Relaxed structures from a DFT study of these cases:
- an O vacancy with added NH near the interface of Al2O3 on GaN(0001)
- an O vacancy near the interface of Al2O3 on GaN(0001)

They can include metastable forms and reference structures, such as a clean host or a free molecule. Learned potentials proposed many of the starting structures, and made any amorphous part.

A periodic cell (Al52Ga75H5N76O78, charge +1, net moment 1 μB), relaxed in HSE06:
286
Lattice="11.4785 0 0 -0.4415 11.47 0 -0.3313 -0.3754 23.6772" pbc="T T T"
N 7.856 5.5 0.042
N 0.793 10.093 0.045
N 8.735 2.459 0.121
N 2.52 4.008 0.087
N 10.952 4.787 0.135
N 6.534 0.175 0.244
N 0.332 1.691 0.204
N 4.747 6.269 0.167
N 6.957 8.559 0.159
N 3.9 9.367 0.194
N 1.679 7.065 0.261
N 10.043 7.836 0.292
N 9.154 10.895 0.287
Ga 5.156 1.488 0.682
Ga 2.153 2.197 0.711
Ga 7.349 3.741 0.681
Ga 10.469 3.01 0.781
Ga 4.308 4.472 0.754
Ga 1.221 5.246 0.812
Ga 9.57 6.008 0.805
Ga 6.551 6.754 0.776
Ga 3.477 7.574 0.823
Ga 0.338 8.361 0.838
Ga 5.663 9.832 0.837
Ga 2.542 10.631 0.752
Ga 10.963 11.341 0.808
Ga 8.295 0.733 0.859
Ga 8.681 9.089 0.886
N 5.175 1.445 2.673
N 2.103 2.203 2.682
N 10.49 2.973 2.731
N 7.385 3.731 2.683
N 4.298 4.492 2.718
N 6.52 6.789 2.737
N 2.532 10.624 2.717
N 10.943 11.376 2.749
N 8.277 0.693 2.786
N 1.218 5.263 2.752
N 9.599 6.017 2.755
N 3.428 7.564 2.761
N 0.343 8.332 2.773
N 8.712 9.093 2.81
N 5.638 9.857 2.772
Ga 3.423 0.938 3.348
Ga 5.629 3.217 3.339
Ga 6.497 0.187 3.374
Ga 0.343 1.699 3.364
Ga 8.713 2.485 3.378
Ga 2.54 3.977 3.364
Ga 10.928 4.751 3.387
Ga 7.828 5.5 3.365
Ga 4.753 6.274 3.362
Ga 1.662 7.045 3.395
Ga 10.045 7.804 3.39
Ga 6.945 8.569 3.409
Ga 3.859 9.358 3.378
Ga 0.785 10.113 3.404
Ga 9.166 10.885 3.404
N 6.5 0.179 5.327
N 3.41 0.933 5.312
N 0.331 1.69 5.324
N 8.719 2.465 5.339
N 5.627 3.22 5.305
N 2.527 3.979 5.327
N 10.922 4.746 5.342
N 7.829 5.513 5.322
N 4.743 6.286 5.319
N 1.646 7.039 5.345
N 10.041 7.804 5.343
N 3.851 9.354 5.333
N 0.767 10.104 5.348
N 6.947 8.585 5.356
N 9.163 10.878 5.354
Ga 4.301 4.496 5.931
Ga 3.414 7.563 5.948
Ga 11.37 -0.089 5.989
Ga 8.267 0.676 5.972
Ga 5.171 1.444 5.956
Ga 2.088 2.196 5.974
Ga 10.49 2.96 5.975
Ga 7.387 3.734 5.959
Ga 1.205 5.254 5.976
Ga 9.592 6.02 5.965
Ga 6.513 6.793 5.954
Ga 0.323 8.319 5.978
Ga 8.725 9.088 5.977
Ga 5.619 9.869 5.966
Ga 2.526 10.627 5.973
N -0.102 -0.106 7.947
N 8.261 0.661 7.934
N 5.155 1.444 7.913
N 2.078 2.192 7.942
N 10.494 2.946 7.939
N 7.388 3.734 7.919
N 4.298 4.506 7.884
N 1.19 5.247 7.949
N 9.584 6.014 7.921
N 6.516 6.812 7.906
N 3.399 7.567 7.903
N 0.316 8.309 7.933
N 8.736 9.084 7.932
N 5.611 9.883 7.922
N 2.509 10.625 7.928
Ga 8.717 2.444 8.536
Ga 5.611 3.224 8.516
Ga 2.548 3.977 8.528
Ga 4.744 6.3 8.485
Ga 1.638 7.044 8.543
Ga 6.952 8.613 8.526
Ga 3.841 9.36 8.525
Ga 6.482 0.199 8.586
Ga 3.404 0.923 8.581
Ga 0.321 1.659 8.608
Ga 10.881 4.741 8.573
Ga 7.819 5.526 8.557
Ga 10.038 7.783 8.579
Ga 0.764 10.075 8.601
Ga 9.167 10.871 8.579
N 4.745 6.33 10.423
N 8.723 2.444 10.477
N 5.604 3.243 10.464
N 2.581 3.976 10.493
N 7.782 5.529 10.528
N 1.641 7.01 10.522
N 10.035 7.745 10.539
N 6.956 8.663 10.466
N 3.825 9.37 10.471
N 9.185 10.876 10.531
N 6.437 0.254 10.565
N 3.376 0.917 10.555
N 0.312 1.619 10.601
N 10.851 4.735 10.558
N 0.777 10.006 10.571
Ga 7.384 3.71 11.03
Ga 1.195 5.204 11
Ga 3.415 7.568 11.017
Ga 2.079 2.209 11.145
Ga 10.461 2.918 11.129
Ga 4.35 4.565 11.058
Ga 6.481 6.867 11.081
Ga 8.744 9.101 11.097
Ga 5.595 9.907 11.091
Ga 8.259 0.667 11.182
Ga 5.083 1.538 11.209
Ga 0.303 8.223 11.234
Ga 2.509 10.599 11.196
Ga 9.509 6.013 11.27
Ga -0.538 11.257 11.284
H 8.326 0.636 12.723
O 1.135 5.003 12.842
O 7.346 3.318 12.862
O 4.871 4.843 12.874
O 6.541 7.368 12.855
N 3.669 7.758 12.923
O 9.052 8.937 12.927
O 5.268 9.932 12.911
O 4.614 2.118 13.045
O 1.839 2.413 12.979
O 10.432 2.982 13.075
O 9.019 6.119 13.14
O -0.263 10.682 13.081
O 2.548 10.766 13.098
O 0.239 7.826 13.155
H 2.906 8.261 13.378
Al 5.708 3.374 13.706
Al 8.122 7.645 13.668
Al 0.572 3.534 13.775
Al 8.784 2.887 13.868
Al 0.826 6.343 13.94
Al 5.322 8.335 13.899
Al 4.128 10.848 14.015
Al 10.553 9.176 14.068
Al 4.092 5.66 14.241
Al 3.016 2.374 14.333
Al 1.11 11.11 14.276
O 2.454 6.251 14.742
O 8.681 1.341 14.763
O -0.277 5.205 14.834
Al 9.343 5.73 14.925
O 6.963 8.595 14.875
O 5.59 0.463 14.961
O 4.115 3.926 14.993
O 3.155 0.739 15.147
O 5.087 6.813 15.09
O 9.647 7.625 15.102
O 4.272 9.399 15.052
O 0.46 0.771 15.163
O 6.598 2.994 15.237
O 8.948 4.015 15.16
O 0.719 9.603 15.218
O 9.455 10.25 15.209
O 1.495 3.102 15.284
Al 10.183 0.503 15.373
Al 7.056 1.167 15.578
O 7.528 5.939 15.66
Al 7.984 9.627 15.938
Al 6.526 7.311 16.178
Al 7.464 4.221 16.298
Al 4.552 0.847 16.479
Al 2.413 6.536 16.521
O 7.278 11.081 16.546
Al 0.711 2.007 16.59
Al -0.148 5.102 16.64
Al 4.082 9.17 16.747
O 10.393 1.492 16.805
Al 4.364 4.019 16.78
O 0.726 6.574 16.835
O 9.729 5.821 16.938
O 2.591 8.242 16.863
Al 0.963 9.09 16.885
Al 9.629 7.606 17.041
O 7.976 8.266 17.086
O 6.187 1.429 17.184
O 3.857 2.395 17.217
O 5.943 4.553 17.404
O 3.223 5.261 17.419
O 5.336 8.04 17.379
O 10.752 8.927 17.432
O 0.095 3.588 17.465
O 4.003 10.789 17.475
O 8.529 3.817 17.76
Al 9.581 2.453 18.001
Al 7.175 0.352 18.066
O 1.577 1.41 18.093
O 1.544 9.864 18.462
O 8.53 1.179 18.723
Al 9.069 5.354 18.697
Al 3.285 2.318 18.911
O 9.7 7.206 18.977
Al 5.073 7.687 19.103
Al 10.294 9.35 19.113
Al 1.555 -0.006 19.199
Al 5.896 4.646 19.248
O 2.151 3.688 19.337
O 5.93 10.806 19.257
O -0.615 11.061 19.295
Al 0.331 3.495 19.364
O 10.733 4.973 19.4
Al 2.927 5.334 19.397
O 4.644 6.022 19.44
O 1.67 6.66 19.443
O 3.747 8.841 19.404
O 8.7 10.134 19.375
Al 4.112 10.681 19.385
O 10.587 2.221 19.469
O 3.405 0.621 19.599
Al 1.938 8.466 19.646
Al 9.879 0.53 19.688
O 4.794 3.274 19.652
O 7.554 5.201 19.713
Al -0.202 6.677 19.812
Al 7.131 9.699 19.885
O 6.504 8.113 19.955
O 0.106 8.512 20.072
O 1.588 -0.274 21.132
O 6.734 2.11 21.343
O 0.543 3.647 21.299
O 3.041 5.143 21.308
O 3.977 10.632 21.329
O 9.327 0.648 21.412
O 5.804 4.777 21.509
O 10.766 6.314 21.543
O 2.038 8.663 21.462
O 3.408 2.293 21.571
Al 5.23 2.94 21.558
O 8.972 3.86 21.59
O 7.252 9.767 21.65
Al 3.162 0.469 21.69
Al 7.609 5.134 21.661
O 8.018 6.927 21.734
O 4.824 7.653 21.738
O 10.037 9.272 21.749
Al 0.48 9.605 21.776
Al 8.341 2.145 21.915
Al 2.236 3.647 21.876
Al 10.613 4.519 21.935
Al 6.633 8.079 21.904
Al 4.478 5.903 21.984
Al 3.658 9.014 22.021
Al 9.627 7.532 22.145
Al 8.775 10.49 22.146
H 6.24 -0.233 22.903
H -0.023 1.295 22.863
H 1.345 6.713 22.92
N 3.088 0.515 23.662
N 5.257 2.87 23.657

A periodic cell (Al52Ga75H5N76O78, charge +1, net moment 1 μB), relaxed in HSE06:
286
Lattice="11.4785 0 0 -0.4415 11.47 0 -0.3313 -0.3754 23.6772" pbc="T T T"
N 7.86 5.501 0.04
N 0.796 10.092 0.037
N 8.74 2.46 0.114
N 2.526 4.01 0.087
N 10.954 4.791 0.131
N 6.539 0.176 0.237
N 0.337 1.693 0.197
N 4.748 6.271 0.168
N 6.96 8.557 0.154
N 3.904 9.367 0.194
N 1.683 7.066 0.257
N 10.046 7.836 0.29
N 9.158 10.891 0.288
Ga 5.161 1.489 0.676
Ga 2.157 2.199 0.707
Ga 7.355 3.742 0.675
Ga 2.544 10.632 0.746
Ga 10.474 3.012 0.773
Ga 4.313 4.474 0.754
Ga 1.223 5.248 0.808
Ga 9.574 6.009 0.804
Ga 6.555 6.753 0.773
Ga 3.479 7.574 0.823
Ga 0.342 8.362 0.835
Ga 5.669 9.833 0.831
Ga 10.968 11.343 0.801
Ga 8.301 0.734 0.853
Ga 8.685 9.086 0.884
N 5.182 1.45 2.664
N 2.11 2.208 2.675
N 10.499 2.979 2.723
N 7.392 3.735 2.675
N 4.305 4.497 2.715
N 1.224 5.269 2.748
N 6.527 6.792 2.731
N 2.538 10.629 2.708
N 10.952 11.381 2.741
N 8.286 0.698 2.778
N 9.608 6.021 2.753
N 3.434 7.567 2.757
N 0.35 8.337 2.769
N 8.72 9.096 2.805
N 5.645 9.86 2.765
Ga 3.43 0.943 3.341
Ga 5.637 3.222 3.332
Ga 6.505 0.192 3.364
Ga 0.35 1.704 3.357
Ga 8.723 2.491 3.368
Ga 2.546 3.983 3.359
Ga 10.937 4.755 3.385
Ga 7.836 5.504 3.359
Ga 4.76 6.279 3.358
Ga 1.669 7.05 3.392
Ga 10.054 7.809 3.387
Ga 6.954 8.572 3.401
Ga 3.865 9.363 3.368
Ga 0.792 10.119 3.399
Ga 9.177 10.889 3.394
N 6.512 0.188 5.314
N 3.419 0.943 5.302
N 0.342 1.699 5.316
N 8.734 2.477 5.325
N 5.637 3.23 5.296
N 2.536 3.989 5.319
N 10.935 4.754 5.34
N 7.841 5.521 5.314
N 4.753 6.295 5.314
N 1.657 7.047 5.341
N 10.053 7.812 5.338
N 6.961 8.59 5.344
N 3.858 9.362 5.32
N 0.777 10.112 5.342
N 9.18 10.884 5.343
Ga 8.285 0.686 5.95
Ga 5.181 1.453 5.942
Ga 7.4 3.742 5.947
Ga 4.309 4.505 5.924
Ga 6.524 6.8 5.948
Ga 3.425 7.572 5.944
Ga 5.629 9.872 5.943
Ga 11.384 -0.077 5.984
Ga 2.097 2.207 5.966
Ga 10.503 2.968 5.973
Ga 1.217 5.264 5.977
Ga 9.603 6.028 5.96
Ga 0.335 8.327 5.974
Ga 8.737 9.096 5.968
Ga 2.537 10.636 5.964
N -0.083 -0.086 7.944
N 8.29 0.675 7.904
N 5.169 1.454 7.896
N 2.087 2.209 7.931
N 10.511 2.956 7.939
N 7.403 3.745 7.902
N 4.305 4.517 7.876
N 9.596 6.025 7.914
N 6.53 6.82 7.899
N 3.415 7.581 7.897
N 0.33 8.322 7.929
N 8.751 9.097 7.923
N 5.624 9.883 7.889
N 2.521 10.639 7.916
N 1.206 5.262 7.951
Ga 6.513 0.196 8.524
Ga 8.729 2.457 8.527
Ga 5.626 3.24 8.494
Ga 2.559 3.986 8.534
Ga 7.832 5.533 8.55
Ga 4.757 6.309 8.48
Ga 1.657 7.062 8.544
Ga 6.964 8.626 8.509
Ga 3.857 9.376 8.517
Ga 3.409 0.941 8.564
Ga 0.343 1.676 8.619
Ga 10.894 4.754 8.566
Ga 10.052 7.794 8.571
Ga 0.778 10.089 8.594
Ga 9.187 10.885 8.564
N 5.619 3.255 10.438
N 4.768 6.331 10.416
N 6.498 0.235 10.471
N 3.391 0.949 10.534
N 8.731 2.462 10.467
N 2.588 3.988 10.503
N 10.862 4.751 10.547
N 7.795 5.537 10.52
N 1.661 7.038 10.522
N 10.048 7.76 10.532
N 6.967 8.682 10.451
N 3.84 9.398 10.455
N 9.212 10.892 10.517
N 0.343 1.644 10.63
N 0.787 10.026 10.566
Ga 7.386 3.722 11.046
Ga 1.209 5.23 10.989
Ga 3.438 7.606 11.041
Ga 5.169 1.5 11.071
Ga 10.466 2.937 11.123
Ga 4.363 4.569 11.057
Ga 6.503 6.886 11.053
Ga 8.756 9.118 11.077
Ga 5.605 9.933 11.076
Ga 8.28 0.677 11.154
Ga 2.109 2.234 11.208
Ga 0.318 8.242 11.224
Ga 2.522 10.624 11.169
Ga 9.52 6.025 11.258
Ga -0.52 11.278 11.28
H 8.31 0.645 12.696
O 1.085 5.048 12.824
O 6.57 7.423 12.829
O 7.31 3.324 12.869
O 4.784 4.674 12.914
N 3.91 7.477 12.854
O 9.057 8.969 12.913
O 5.275 10.109 12.912
O 4.962 1.666 12.964
O 1.866 2.503 13.074
O 10.393 3 13.068
O 9.012 6.138 13.121
O -0.254 10.715 13.091
O 2.553 10.895 13.058
O 0.231 7.87 13.159
Al 4.635 -0.057 13.713
Al 5.633 3.221 13.736
Al 8.14 7.674 13.663
Al 0.48 3.623 13.778
Al 5.329 8.452 13.78
Al 8.733 2.874 13.871
Al 0.831 6.385 13.932
Al 4.073 5.98 13.96
Al 10.553 9.201 14.033
Al 1.133 11.151 14.268
Al 2.756 2.467 14.627
H 3.202 9.052 14.682
O 8.681 1.316 14.756
O -0.306 5.234 14.805
O 2.433 6.223 14.755
Al 9.319 5.732 14.901
O 6.916 8.664 14.864
O 4.112 3.597 14.993
O 4.064 9.361 14.996
O 5.611 0.349 15.107
O 3.148 0.803 15.141
O 5.087 6.835 15.098
O 9.624 7.628 15.082
O 0.456 0.783 15.191
O 6.642 2.934 15.234
O 8.959 4.008 15.158
O 0.8 9.641 15.221
O 9.466 10.234 15.209
Al 10.17 0.488 15.373
O 1.287 3.183 15.392
Al 7.075 1.146 15.636
O 7.524 5.937 15.633
Al 7.981 9.638 15.948
Al 6.503 7.312 16.128
Al 7.469 4.21 16.285
Al 4.552 0.834 16.522
Al 2.41 6.463 16.519
Al -0.179 5.03 16.613
O 7.327 11.099 16.602
Al 0.599 1.964 16.672
Al 4.373 3.955 16.737
Al 4.047 9.143 16.794
O 10.33 1.41 16.854
O 9.72 5.814 16.933
O 0.741 6.443 16.896
O 2.563 8.197 16.854
Al 0.974 9.129 16.894
Al 9.626 7.596 17.019
O 7.972 8.254 17.059
O 6.184 1.429 17.238
O 3.832 2.357 17.275
O 5.943 4.513 17.372
O 3.246 5.199 17.405
O 5.342 8.064 17.366
O 10.77 8.904 17.413
O -0.061 3.531 17.523
O 3.984 10.762 17.482
O 8.518 3.811 17.762
Al 9.598 2.469 18.039
Al 7.189 0.37 18.117
O 1.526 1.384 18.107
O 1.558 9.862 18.468
Al 9.062 5.353 18.689
O 8.521 1.21 18.788
Al 3.304 2.326 18.971
O 9.705 7.218 18.969
Al 5.083 7.677 19.091
Al 10.278 9.311 19.106
Al 1.54 -0.018 19.215
Al 5.899 4.638 19.21
O 2.129 3.679 19.332
O 5.921 10.797 19.268
O -0.623 11.022 19.307
Al 0.31 3.487 19.411
O 10.706 4.966 19.439
Al 2.936 5.314 19.382
O 4.653 6.012 19.41
O 3.748 8.825 19.378
O 8.688 10.122 19.351
Al 4.106 10.67 19.396
O 10.595 2.192 19.52
O 1.683 6.644 19.451
O 3.399 0.611 19.604
Al 1.941 8.447 19.646
Al 9.88 0.509 19.698
O 4.799 3.282 19.666
O 7.544 5.204 19.702
Al -0.196 6.667 19.806
O 6.508 8.101 19.949
Al 7.127 9.688 19.883
O 0.114 8.499 20.063
O 1.584 -0.278 21.135
O 6.733 2.106 21.345
O 0.544 3.653 21.315
O 3.054 5.132 21.298
O 3.972 10.619 21.325
O 9.325 0.63 21.422
O 5.808 4.781 21.522
O 10.777 6.323 21.547
O 2.042 8.658 21.458
O 3.402 2.291 21.552
Al 5.239 2.95 21.567
O 8.968 3.861 21.587
O 7.254 9.756 21.646
Al 3.16 0.464 21.688
Al 7.607 5.132 21.657
O 8.022 6.922 21.728
O 4.823 7.649 21.73
O 10.037 9.265 21.738
Al 0.478 9.598 21.769
Al 8.345 2.138 21.906
Al 2.239 3.65 21.882
Al 10.607 4.53 21.931
Al 6.635 8.07 21.901
Al 4.48 5.899 21.987
Al 3.658 9.006 22.026
Al 9.63 7.529 22.144
Al 8.775 10.478 22.15
H 6.246 -0.23 22.895
H -0.018 1.296 22.855
H 1.346 6.715 22.916
N 3.093 0.517 23.655
N 5.259 2.872 23.652

A periodic cell (Al52Ga75H5N76O78), relaxed in HSE06:
286
Lattice="11.4785 0 0 -0.4415 11.47 0 -0.3313 -0.3754 23.6772" pbc="T T T"
N 7.861 5.501 0.043
N 0.793 10.092 0.039
N 8.74 2.46 0.116
N 2.524 4.007 0.081
N 10.954 4.789 0.127
N 6.539 0.176 0.237
N 0.336 1.691 0.197
N 4.748 6.269 0.171
N 6.962 8.558 0.154
N 3.904 9.368 0.189
N 1.683 7.066 0.256
N 10.046 7.835 0.289
N 9.156 10.892 0.282
Ga 5.159 1.488 0.676
Ga 2.158 2.197 0.705
Ga 7.354 3.742 0.675
Ga 2.545 10.631 0.743
Ga 10.475 3.012 0.773
Ga 4.31 4.473 0.751
Ga 1.224 5.246 0.803
Ga 9.576 6.008 0.802
Ga 6.555 6.754 0.772
Ga 3.48 7.577 0.819
Ga 0.341 8.361 0.834
Ga 5.668 9.832 0.828
Ga 10.965 11.341 0.8
Ga 8.3 0.734 0.852
Ga 8.685 9.087 0.882
N 5.184 1.448 2.665
N 2.111 2.207 2.674
N 10.501 2.977 2.723
N 7.394 3.734 2.676
N 4.305 4.495 2.713
N 1.226 5.268 2.744
N 6.529 6.792 2.731
N 2.539 10.628 2.707
N 10.952 11.38 2.74
N 8.288 0.697 2.778
N 9.611 6.02 2.752
N 3.436 7.568 2.756
N 0.352 8.335 2.768
N 8.722 9.096 2.805
N 5.647 9.86 2.763
Ga 3.431 0.942 3.342
Ga 5.638 3.221 3.333
Ga 6.507 0.191 3.367
Ga 0.352 1.702 3.36
Ga 8.725 2.489 3.371
Ga 2.548 3.981 3.36
Ga 10.94 4.755 3.386
Ga 7.839 5.504 3.36
Ga 4.761 6.278 3.357
Ga 1.671 7.049 3.392
Ga 10.056 7.808 3.389
Ga 6.956 8.573 3.404
Ga 3.868 9.362 3.371
Ga 0.794 10.117 3.4
Ga 9.178 10.888 3.398
N 6.516 0.187 5.316
N 3.422 0.941 5.301
N 0.345 1.697 5.318
N 8.737 2.474 5.327
N 5.64 3.228 5.294
N 2.538 3.986 5.318
N 10.939 4.752 5.339
N 7.846 5.52 5.312
N 4.757 6.293 5.31
N 1.661 7.045 5.339
N 10.058 7.811 5.338
N 6.964 8.591 5.345
N 3.864 9.361 5.321
N 0.781 10.11 5.342
N 9.182 10.884 5.346
Ga 5.184 1.452 5.948
Ga 4.312 4.503 5.926
Ga 3.43 7.571 5.948
Ga 11.388 -0.08 5.991
Ga 8.286 0.685 5.962
Ga 2.102 2.205 5.974
Ga 10.506 2.966 5.978
Ga 7.403 3.741 5.952
Ga 1.222 5.262 5.983
Ga 9.608 6.027 5.964
Ga 6.528 6.799 5.95
Ga 0.341 8.325 5.981
Ga 8.742 9.095 5.973
Ga 5.633 9.874 5.954
Ga 2.541 10.634 5.97
N -0.078 -0.091 7.947
N 8.29 0.674 7.915
N 5.172 1.456 7.895
N 2.094 2.205 7.935
N 10.516 2.955 7.939
N 7.409 3.744 7.901
N 4.309 4.516 7.871
N 9.604 6.024 7.915
N 6.537 6.818 7.895
N 3.422 7.578 7.894
N 0.34 8.319 7.931
N 8.76 9.095 7.923
N 5.632 9.888 7.899
N 2.528 10.636 7.916
N 1.212 5.259 7.951
Ga 8.733 2.458 8.537
Ga 5.63 3.24 8.505
Ga 2.567 3.984 8.542
Ga 4.763 6.306 8.488
Ga 6.973 8.622 8.514
Ga 3.862 9.372 8.527
Ga 6.508 0.207 8.554
Ga 3.42 0.936 8.581
Ga 0.346 1.673 8.626
Ga 10.902 4.751 8.576
Ga 7.839 5.532 8.555
Ga 1.668 7.058 8.559
Ga 10.062 7.792 8.58
Ga 0.788 10.086 8.606
Ga 9.191 10.883 8.576
N 5.625 3.264 10.433
N 4.777 6.328 10.412
N 6.984 8.675 10.447
N 6.484 0.256 10.502
N 3.395 0.934 10.538
N 8.737 2.463 10.473
N 2.596 3.984 10.505
N 7.809 5.539 10.518
N 1.68 7.03 10.526
N 10.063 7.758 10.536
N 3.852 9.39 10.456
N 9.215 10.89 10.525
N 0.342 1.639 10.625
N 10.871 4.747 10.552
N 0.801 10.021 10.572
Ga 7.387 3.724 11.049
Ga 1.219 5.225 11.002
Ga 10.471 2.933 11.138
Ga 4.371 4.568 11.076
Ga 6.507 6.878 11.059
Ga 3.475 7.592 11.07
Ga 8.769 9.114 11.088
Ga 5.622 9.929 11.063
Ga 8.278 0.68 11.165
Ga 5.144 1.53 11.167
Ga 2.119 2.221 11.199
Ga 0.337 8.234 11.237
Ga 2.541 10.617 11.194
Ga 9.53 6.024 11.266
Ga -0.51 11.271 11.291
H 8.328 0.651 12.705
O 1.087 5.021 12.836
O 6.567 7.385 12.83
O 4.792 1.944 12.944
O 7.315 3.371 12.873
O 4.771 4.787 12.922
N 3.743 7.577 12.926
O 9.075 8.953 12.919
O 5.354 10.023 12.886
O 1.84 2.455 13.043
O 10.393 3.002 13.078
O 9.029 6.136 13.132
O -0.242 10.699 13.089
O 2.564 10.815 13.092
O 0.247 7.846 13.161
H 2.995 8.114 13.358
Al 5.604 3.313 13.742
Al 8.133 7.667 13.655
Al 0.51 3.576 13.785
Al 5.313 8.395 13.811
Al 8.724 2.902 13.882
Al 0.829 6.359 13.944
Al 4.174 10.907 13.941
Al 4.015 6.048 13.955
Al 10.57 9.196 14.064
Al 1.131 11.136 14.303
Al 2.845 2.402 14.526
O 8.654 1.334 14.753
O -0.297 5.235 14.839
O 2.401 6.169 14.807
Al 9.333 5.74 14.914
O 6.969 8.614 14.851
O 5.534 0.48 15.015
O 4.113 3.608 15.002
O 4.26 9.433 14.984
O 5.085 6.846 15.085
O 9.653 7.624 15.104
O 3.047 0.747 15.212
O 0.416 0.777 15.172
O 6.648 2.981 15.227
O 8.97 4.02 15.178
O 0.72 9.623 15.233
O 9.445 10.244 15.208
Al 10.143 0.499 15.366
O 1.351 3.135 15.356
Al 7.025 1.178 15.59
O 7.529 5.943 15.656
Al 7.968 9.634 15.934
Al 6.501 7.317 16.13
Al 7.464 4.223 16.29
Al 4.504 0.839 16.502
Al 2.4 6.478 16.547
O 7.261 11.089 16.548
Al 0.625 1.966 16.633
Al -0.176 5.058 16.64
Al 4.349 3.961 16.734
Al 4.068 9.154 16.671
O 10.331 1.435 16.838
O 2.578 8.212 16.845
Al 0.974 9.107 16.894
O 9.716 5.823 16.962
O 0.731 6.479 16.95
Al 9.622 7.608 17.023
O 7.972 8.273 17.078
O 6.155 1.431 17.206
O 3.821 2.365 17.287
O 5.925 4.521 17.377
O 3.233 5.207 17.436
O 5.329 8.059 17.359
O 10.766 8.905 17.437
O -0.02 3.545 17.51
O 3.974 10.753 17.464
O 8.508 3.815 17.773
Al 9.57 2.458 18.023
Al 7.155 0.357 18.07
O 1.507 1.391 18.117
O 1.552 9.856 18.477
O 8.501 1.181 18.749
Al 9.06 5.356 18.699
Al 3.299 2.324 18.974
O 9.699 7.22 18.999
Al 5.068 7.684 19.074
Al 10.272 9.306 19.121
Al 1.53 -0.02 19.21
Al 5.891 4.643 19.204
O 5.908 10.796 19.249
O -0.633 11.021 19.318
Al 0.306 3.469 19.389
O 2.13 3.674 19.359
O 10.707 4.959 19.446
Al 2.933 5.315 19.387
O 4.651 6.018 19.43
O 3.741 8.818 19.427
O 8.682 10.12 19.368
Al 4.089 10.657 19.36
O 10.562 2.197 19.506
O 1.682 6.644 19.474
O 3.391 0.607 19.602
Al 9.859 0.503 19.683
O 4.8 3.283 19.677
O 7.536 5.204 19.709
Al 1.939 8.449 19.657
Al -0.195 6.664 19.809
O 6.491 8.104 19.948
Al 7.111 9.693 19.876
O 0.112 8.5 20.08
O 1.58 -0.278 21.139
O 0.534 3.63 21.315
O 3.05 5.131 21.308
O 3.974 10.626 21.324
O 9.314 0.632 21.414
O 6.731 2.105 21.351
O 5.806 4.778 21.536
O 2.035 8.658 21.474
O 3.404 2.286 21.555
Al 5.236 2.95 21.564
O 8.962 3.86 21.59
O 10.777 6.317 21.552
O 7.241 9.76 21.643
Al 3.162 0.459 21.679
Al 7.602 5.132 21.656
O 8.018 6.923 21.73
O 4.825 7.647 21.748
O 10.028 9.264 21.743
Al 0.475 9.597 21.769
Al 8.343 2.139 21.906
Al 2.234 3.643 21.868
Al 10.606 4.523 21.922
Al 6.629 8.072 21.895
Al 4.479 5.899 21.986
Al 3.66 9.009 22.011
Al 9.628 7.526 22.14
Al 8.765 10.479 22.141
H 6.243 -0.231 22.895
H -0.018 1.296 22.855
H 1.348 6.717 22.915
N 3.092 0.515 23.655
N 5.258 2.87 23.656
